TlNiRu2O8 (C2/m) by HSE => computed bandgap Eg for a single spin orientation 2.59 eV
CuRhS2O8 (C2/m) by HSE => computed bandgap Eg for a single spin orientation 3.00 eV